Calculated properties

formula & case & functional & remark & result \\
\hline
(010)-oriented β-Ga2O3 with a hydroxylated surface, 5.8 terminal and 5.8 bridge-bonded OH per nm² & reaction O-GaMe2* + OH → O-GaMe(OH)* + Me (ligand's substitution by a radical; following O-H* + GaMe3 → O-GaMe2* + CH4; the grafted Ga is bonded to one O and one OH of the surface), 1.37 nm² surface cell & ωB97M-V//r²SCAN+rVV10 & not checked against measurements; an electron probably moves on adsorption; the surface has already gained unpaired spins & adsorption energy before reaction (negative if bound) -1.73 eV \\
W(110) (clean surface) & N atom (in NH2; bonded to 2 H, and to 2 W of the surface; one of 2 alike) of the adsorbed product of the step N2H4 → NH2* + NH2* (N2H4 dissociates at its N-N bond), surface coverage 0.88 nm⁻² & r²SCAN+rVV10 & the product may have lower forms & shortest bond length N-H 1.01 Å; longest bond length N-H 1.02 Å; bond length N-W (to the surface) 2.17 Å; height above the adsorbate-free surface's top heavy atom 1.8 Å \\
hydroxylated monoclinic ZrO2(-111), with 4.5 bridging OH per nm² & reaction O-H* + O-Zr(NEt2)3* → (O)2Zr(NEt2)2* + HNEt2 (later ligand exchange; following O-H* + Zr(NEt2)4 → O-Zr(NEt2)3* + HNEt2; the grafted Zr is bonded to two O of the surface), 1.33 nm² cell & HSE06-D3(BJ)//r²SCAN+rVV10 & r2SCAN+rVV10 missed its lab check on barriers & activation barrier 1.08 eV; reverse barrier (from the adsorbed products) 0.36 eV \\
monoclinic (P21/c) ZrO2 with Se on 6.25% of the anion sites & stress-free, Zr32O60Se4 cell & r²SCAN+rVV10 & not checked against measurements & energy relative to the polar Pca21 phase -49.3 meV per formula unit \\